Simulation summary

Task: estimate the hybrid DFT (HSE06) result for the point defect C_{S} in 1T-HfS2 [P-3m1] (remark: a charge may not be stable).
Answer: trap level E_t − E_v (+2/+1) 0.73 eV, trap depth E_c − E_t (+2/+1) 1.11 eV, trap level E_t − E_v (+1/0) 0.75 eV and trap depth E_c − E_t (+1/0) 1.08 eV

Q: What does DD-r²SCAN give for the point defect Rh_{i} in β-Si3N4 (most favourable atomic arrangement for each defect charge) (remark: not checked against measurements)?
A: The trap level E_t − E_v (+1/0) is 3.90 eV, the pressure derivative of the (+1/0) level position above the valence-band maximum is 0 meV/GPa and the pressure coefficient of the (+1/0) transition level relative to the conduction band, as depth below the CBM is 14 meV/GPa.

Task: estimate the DD-RSH-CAM result for Bi on In's site in bixbyite In2O3 [Ia-3] (on the 24d site with 6 O neighbours at a mean 2.19 Å) (remark: spin-orbit coupling matters here, and is left out; the host's gap may be too wide).
Answer: trap level E_t − E_v (+2/0) 2.57 eV and trap depth E_c − E_t (+2/0) 1.11 eV

Task: estimate the G0W0 from r²SCAN + r²SCAN relaxation energies result for C on Ga's site in zinc-blende GaAs [F-43m] (remark: spin-orbit coupling matters here, and is left out; not converged with the cell's size; not checked against measurements).
Answer: trap level E_t − E_v (+1/0) 1.07 eV and trap level E_t − E_v (0/−1) 1.42 eV
When GaAs (F-43m) is measured, the defect level below the conduction band is 0.006 eV (for C, simple donor) and the defect level above the valence band is 26.5 meV (for C, acceptor).

Q: What does DD-r²SCAN give for the point defect Hg_{Zr} in baddeleyite (ZrO2) (overall spin moment 1 μB when the defect charge is -1, 0 μB when it is -2) (remark: one charge is never the lowest (negative U))?
A: The trap level E_t − E_v (−1/−2) is 1.69 eV and the trap depth E_c − E_t (−1/−2) is 4.32 eV.

Q: What does G0W0 from r²SCAN + r²SCAN relaxation energies give for the point defect P_{i} in CuAu-ordered GaAlAs2 (chemically ordered alloy) (remark: a lower state may be missing; a charge may not be stable; not converged with the cell's size; not checked against measurements)?
A: The trap level E_t − E_v (+1/0) is 0.94 eV and the trap level E_t − E_v (0/−1) is 0.91 eV.

Task: estimate the r²SCAN+rVV10 result for substitutional defect Ga_W in an unsupported 2H-WSe2 sheet one monolayer thick (remark: such values missed their lab check).
Answer: trap level E_t − E_v (+1/0) -0.08 eV, trap depth E_c − E_t (+1/0) 1.78 eV, ε(+1/0) vs. vacuum -5.42 eV, trap level E_t − E_v (0/−1) 1.00 eV, trap depth E_c − E_t (0/−1) 0.71 eV and ε(0/-1) vs. vacuum -4.35 eV

Q: What does DFT (r2SCAN) give for the point defect B_{i} in monoclinic HfO2 [P21/c] (overall spin moment 0 μB when the defect charge is -1, 1 μB when it is -2) (remark: one charge is never the lowest (negative U); this method missed its lab check)?
A: The trap level E_t − E_v (−1/−2) is 4.30 eV and the trap depth E_c − E_t (−1/−2) is 0.29 eV.

Task: estimate the r²SCAN with HSE06 band edges + a hydrogenic model with r²SCAN's band mass result for the point defect C_{i} in rutile SnO2 (remark: a lower state may be missing; the host's gap may be too narrow).
Answer: trap level E_t − E_v (+1/0) 2.83 eV and trap depth E_c − E_t (+1/0) 0.02 eV

Task: estimate the r²SCAN with HSE06 band edges result for the point defect Mo_{i} in B-Ta2O5 (remark: a lower state may be missing; less sure for a partly filled d or f shell; a charge may not be stable; the host's gap is unsure).
Answer: trap level E_t − E_v (+3/+2) 3.29 eV, trap depth E_c − E_t (+3/+2) 1.45 eV, trap level E_t − E_v (+2/+1) 3.35 eV and trap depth E_c − E_t (+2/+1) 1.39 eV

Task: estimate the DD-RSH-CAM result for the point defect Be_{Ge} in zinc-blende GeSi (remark: may be too deep).
Answer: trap level E_t − E_v (−1/−2) 0.45 eV and trap depth E_c − E_t (−1/−2) 0.56 eV

Task: estimate the G0W0 from r²SCAN + r²SCAN+rVV10 relaxation energies result for interstitial As in AlSb [F-43m] (remark: a lower state may be missing; spin-orbit coupling matters here, and is left out; a charge may not be stable; not converged with the cell's size; not checked against measurements).
Answer: trap level E_t − E_v (+1/0) 0.76 eV and trap level E_t − E_v (0/−1) 0.82 eV

Task: estimate the r²SCAN+rVV10 + spin-orbit coupling result for O2 on Se's site in free-standing monolayer PdSe2 (pentagonal) (remark: the same atoms are lower as another defect; such values missed their lab check).
Answer: trap level E_t − E_v (+1/0) -0.60 eV, trap depth E_c − E_t (+1/0) 2.21 eV and ε(+1/0) vs. vacuum -6.21 eV

Q: What does r²SCAN with HSE06 band edges give for the point defect As_{i} in tetragonal MgF2 (remark: a lower state may be missing; an unsure finite-size correction; the carriers may be the host's own; a charge may not be stable; the host's gap may be too narrow)?
A: The trap level E_t − E_v (+5/+3) is 0.66 eV and the trap depth E_c − E_t (+5/+3) is 8.80 eV.

Task: estimate the hybrid DFT (HSE06) result for Ti_ad on free-standing ML 2H-MoS2 at 4% tensile biaxial strain (remark: such values missed their lab check).
Answer: trap level E_t − E_v (+1/0) 0.74 eV, trap depth E_c − E_t (+1/0) 0.55 eV and ε(+1/0) vs. vacuum -5.42 eV

Task: estimate the dielectric-dependent range-separated hybrid r²SCAN result for copper adatom on a free-standing trigonal-prismatic (2H) WS2 monolayer (remark: such values missed their lab check).
Answer: trap level E_t − E_v (+1/0) 1.78 eV, trap depth E_c − E_t (+1/0) 1.15 eV and ε(+1/0) vs. vacuum -4.65 eV